We ran G₀W₀@r2SCAN + r2SCAN relaxation energies on a substitutional rhodium impurity at the aluminum site (RhAl) in cubic InAl3P4 (P-43m, no. 215) (an ordered alloy) (remark: less sure for a partly filled d or f shell; the host's gap may be too narrow; not converged with the cell's size; not checked against measurements) and found that its charge-state transition level (0/-1) referenced to the VBM is 1.71 eV.
We ran r2SCAN+rVV10 with HSE06 band edges on a substitutional silicon impurity at the sulfur site (SiS) in triclinic Ge4SeS3 (P-1, no. 2) (an ordered alloy, on the 2i site with 3 Ge neighbours at a mean 2.44 Å) (remark: a charge may not be stable) and found that its charge-state transition level (+4/+2) referenced to the VBM is 0.07 eV, its charge-state transition level (+4/+2) under the CBM is 1.55 eV, its charge-state transition level (+2/0) referenced to the VBM is 0.28 eV, its charge-state transition level (+2/0) under the CBM is 1.34 eV, its charge-state transition level (0/-1) referenced to the VBM is 0.59 eV and its charge-state transition level (0/-1) under the CBM is 1.02 eV.
We ran HSE06 on interstitial Pd in α-As2Te3 (C2/m) (remark: a lower state may be missing; spin-orbit coupling matters here, and is left out; less sure for a partly filled d or f shell; a charge may not be stable; this method missed its lab check) and found that its charge-state transition level (+2/+1) referenced to the VBM is 0.08 eV, its charge-state transition level (+2/+1) under the CBM is 0.65 eV, its charge-state transition level (+1/0) referenced to the VBM is 0.16 eV and its charge-state transition level (+1/0) under the CBM is 0.57 eV.
We ran r2SCAN with HSE06 band edges on a substitutional gadolinium impurity at the aluminum site (GdAl) in monoclinic Al7BN8 (Cm, no. 8) (an ordered alloy, on the 4b site with 4 N neighbours at a mean 1.90 Å) (remark: the carriers may be the host's own; the host's gap may be too narrow; 4f levels left out) and found that its charge-state transition level (+2/0) referenced to the VBM is 0.77 eV, its charge-state transition level (+2/0) under the CBM is 4.32 eV, its charge-state transition level (0/-1) referenced to the VBM is 4.36 eV and its charge-state transition level (0/-1) under the CBM is 0.73 eV.
We ran HISS on a substitutional silver impurity at the aluminum site (AgAl) in sapphire (Al2O3) (net spin 1 μB at charge -1 and 0 μB at charge -2) (remark: this method missed its lab check) and found that its charge-state transition level (-1/-2) referenced to the VBM is 4.27 eV and its charge-state transition level (-1/-2) under the CBM is 5.18 eV.
We ran r2SCAN with HSE06 band edges on a tungsten interstitial defect (W(i)) in cubic InAl3As4 (P-43m, no. 215) (an ordered alloy) (remark: a lower state may be missing; spin-orbit coupling matters here, and is left out; less sure for a partly filled d or f shell) and found that its charge-state transition level (+2/+1) referenced to the VBM is 0.60 eV, its charge-state transition level (+2/+1) under the CBM is 1.55 eV, its charge-state transition level (+1/0) referenced to the VBM is 1.11 eV and its charge-state transition level (+1/0) under the CBM is 1.04 eV.
We ran DD-RSH-CAM + a hydrogenic model with r2SCAN's band mass on a sodium interstitial defect (Na(i)) in luzonite Ga3AlAs4 (P-43m, no. 215) (an ordered alloy) (remark: a lower state may be missing; this method missed its lab check) and found that its charge-state transition level (+1/0) referenced to the VBM is 1.89 eV and its charge-state transition level (+1/0) under the CBM is 0.00 eV.
We ran DD-r2SCAN on a gold–gallium defect pair (AuSi–GaSi) in Si (net spin 2 μB at charge 0 and 1 μB at charge -1) (remark: the spin is unsure) and found that its charge-state transition level (0/-1) referenced to the VBM is 0.67 eV and its charge-state transition level (0/-1) under the CBM is 0.48 eV.
When a phosphorus–hydrogen defect pair (P(Si)–H(i)) in alpha-quartz SiO2 (P3221, no. 154) (net spin 1 μB at charge -1 and 0 μB at charge -2, in a metastable form at charge -1) is calculated with HISS (remark: one charge is never the lowest (negative U); the pair isn't bound at some charges; this method missed its lab check), the charge-state transition level (-1/-2) referenced to the VBM is 5.65 eV and the charge-state transition level (-1/-2) under the CBM is 3.33 eV.
When a nitrogen–zinc defect pair (NO–ZnGa) in beta-Ga2O3 (C2/m, no. 12) (in its lowest form at each charge) is calculated with r2SCAN (remark: the pair may not be bound; its two charges lie on unlike sites or axes; not checked against measurements), the charge-state transition level (0/-1) referenced to the VBM is 1.12 eV, the shift per unit pressure of the (0/-1) defect level measured from the valence band edge, ET − EV is 0 meV/GPa and the pressure coefficient of EC − ε(0/-1) is 45 meV/GPa.
When a substitutional chromium impurity at the zinc site (CrZn) in ZnSe (net spin 4 μB at charge 0 and 5 μB at charge -1) is calculated with DD-r2SCAN, the charge-state transition level (0/-1) referenced to the VBM is 2.28 eV and the charge-state transition level (0/-1) under the CBM is 0.53 eV. As measured, ZnSe (F-43m) has a defect level above the valence band of 2.24 eV (for Cr, single acceptor (0/-), optical value) and a defect level above the valence band of 2.26 eV (for Cr, acceptor (-/0), substitutional on cation site).
When Bi on Ga's site in zinc-blende GaSb (F-43m) is calculated with r2SCAN+rVV10 with HSE06 band edges (remark: an unsure finite-size correction; spin-orbit coupling matters here, and is left out; a charge may not be stable), the charge-state transition level (+2/+1) referenced to the VBM is 0.04 eV and the charge-state transition level (+2/+1) under the CBM is 0.83 eV.